{"formula": "triclinic Al₅PtCo₂Ir₂", "sg": "P-1", "case": "Pb-for-Al substitution (PbAl) (next to 6 Al, 3 Co, 4 Ir and 1 Pt), substituted fraction x = 1/15", "xc": "MS-B86bl", "remark": "doubtful: it includes the strain energy of another functional's geometry", "ΔE_sub [eV]": 4.14}
{"formula": "tetragonal Nb₃B₂", "sg": "P4/mbm", "case": "Au-for-Nb substitution (AuNb) (6-fold site), substituted fraction x = 1/18", "xc": "DFT-PBEsol", "ΔE_sub [eV]": 3.81}
{"formula": "tetragonal AlWTa₂", "sg": "P4/mmm", "case": "Zn-for-Al substitution (ZnAl), substituted fraction x = 1/8", "xc": "MACE-MPA-0 (machine-learned potential)", "ΔE_sub [eV]": 0.40}
{"formula": "tetragonal MnN", "case": "vanadium-for-Mn substitution, substituted fraction x = 1/16", "xc": "DFT-r2SCAN", "ΔE_sub [eV]": -0.83}
{"formula": "cubic Cu₃N", "sg": "Pm-3m", "case": "Ir-for-Cu substitution (IrCu), substituted fraction x = 1/24", "xc": "DFT-PBEsol", "remark": "doubtful", "ΔE_sub [eV]": 1.74}
{"formula": "trigonal Zr₆C₂N", "sg": "P-31m", "case": "Ti-for-Zr substitution (TiZr), substituted fraction x = 1/18", "xc": "GAM", "remark": "doubtful: it includes the strain energy of another functional's geometry", "ΔE_sub [eV]": 0.21}
{"formula": "monoclinic H₂Cu₃O₂F₄", "sg": "P2₁/c", "case": "Cl-for-O substitution (ClO), substituted fraction x = 1/8", "xc": "BEEF-vdW", "remark": "not the ground state; doubtful: it includes the strain energy of another functional's geometry", "ΔE_sub [eV]": 1.40}
{"formula": "InGaZnO4", "sg": "R3m", "case": "Au substituting for Zn, 1 in 4", "xc": "DFT-HSE06", "ΔE_sub [eV]": 5.34}
{"formula": "tetragonal CdBeGe₂P₄", "sg": "I-4", "case": "Hg-for-Cd substitution (HgCd), substituted fraction x = 1/5", "xc": "r2SCAN+D3(BJ)-ATM+SOC", "ΔE_sub [eV]": 0.41}
{"formula": "Ga₄In₂Te₃S₃", "case": "I-for-Te substitution (ITe) (next to 3 Ga) in a sheet, substituted fraction x = 1/9", "xc": "DFT-PBEsol", "remark": "doubtful", "ΔE_sub [eV]": 0.63}
{"formula": "monoclinic Pb₂As₃O₆Br", "sg": "P2₁/m", "case": "Sn-for-As substitution (SnAs) (site 1 of 3), substituted fraction x = 1/12", "xc": "BEEF-vdW", "remark": "doubtful: it includes the strain energy of another functional's geometry", "ΔE_sub [eV]": 0.61}
{"formula": "wurtz-stannite ZnCu₂SiS₄", "case": "Fe-for-Cu substitution (FeCu), substituted fraction x = 1/8", "xc": "DFT-HSE06", "remark": "doubtful: it includes the strain energy of another functional's geometry", "ΔE_sub [eV]": 0.47}